DFT results

PtAu5Cu6 (Immm), (001) surface, 5.9 Å film / r2SCAN / mean nearest-neighbour distance 2.639 Å / slab thickness between the outermost nuclei 4.049 Å / minimum interatomic distance 2.593 Å
WMo₃C₄(100) (Pmn2₁), 4.3 Å film / r2SCAN / mean nearest-neighbour distance 2.070 Å / slab thickness between the outermost nuclei 2.705 Å / minimum interatomic distance 2.027 Å
Mg2ScCu (I4/mmm), (100) surface, 8.9 Å film / r2SCAN / mean nearest-neighbour distance 2.747 Å / slab thickness between the outermost nuclei 6.717 Å / minimum interatomic distance 2.591 Å
Bi₃Sb₂Te₂(100) (C2/m), 14.4 Å film / r2SCAN / mean nearest-neighbour distance 3.009 Å / slab thickness between the outermost nuclei 12.41 Å / minimum interatomic distance 2.918 Å
YCu₄Al₂(101) (I4/mmm), 4.0 Å film / r2SCAN / mean nearest-neighbour distance 2.494 Å / slab thickness between the outermost nuclei 2.288 Å / minimum interatomic distance 2.389 Å
IrCo₄(101) (I4/m), 8.9 Å film / r2SCAN / mean nearest-neighbour distance 2.431 Å / slab thickness between the outermost nuclei 8.137 Å / minimum interatomic distance 2.399 Å
MgPdAu₆(110) (Fmmm), 11.7 Å film / r2SCAN / mean nearest-neighbour distance 2.839 Å / slab thickness between the outermost nuclei 9.463 Å / minimum interatomic distance 2.770 Å
Ti₂PtNi₂, thin film exposing the (100) face, about 10 Å thick (on the ordered crystal's own axes), with Co for the outermost Ni / PBEsol / mean nearest-neighbour distance 2.447 Å / thickness d from the bottommost to the topmost atom 8.648 Å / first-neighbor distance from a substitutional site to the film's host atoms 2.409 Å
bismuth indate(001) (Pnma), 5.6 Å film / HSE06 / mean nearest-neighbour distance 2.088 Å / slab thickness between the outermost nuclei 4.433 Å / minimum interatomic distance 2.049 Å
PtAu8Ag6 (R-3), (0001) surface, 11.6 Å film / r2SCAN / mean nearest-neighbour distance 2.740 Å / slab thickness between the outermost nuclei 9.881 Å / minimum interatomic distance 2.706 Å
Sc₈C₂N₃(110) (C2/m), 11.0 Å film / r2SCAN / mean nearest-neighbour distance 2.181 Å / slab thickness between the outermost nuclei 9.866 Å / minimum interatomic distance 2.099 Å
ZrCoC(101̄0) (P6̄2m), 20.6 Å film / r2SCAN / mean nearest-neighbour distance 2.261 Å / slab thickness between the outermost nuclei 19.95 Å / minimum interatomic distance 2.086 Å
Pt₂Cu, thin film exposing the (0001) face, about 13 Å thick, with Ni for the outermost Pt / PBEsol / mean nearest-neighbour distance 2.502 Å / thickness d from the bottommost to the topmost atom 10.42 Å / first-neighbor distance from a substitutional site to the film's host atoms 2.435 Å
Ni₃Al₂(100) (Fdd2), 4.2 Å film / r2SCAN / mean nearest-neighbour distance 2.343 Å / slab thickness between the outermost nuclei 2.396 Å / minimum interatomic distance 2.325 Å
ZrAg5 (C2/m), (110) surface, 11.0 Å film / r2SCAN / mean nearest-neighbour distance 2.827 Å / slab thickness between the outermost nuclei 9.992 Å / minimum interatomic distance 2.766 Å
SrMg₂Sn₂(100) (P4/nmm), 4.7 Å film / r2SCAN / mean nearest-neighbour distance 2.964 Å / slab thickness between the outermost nuclei 3.016 Å / minimum interatomic distance 2.806 Å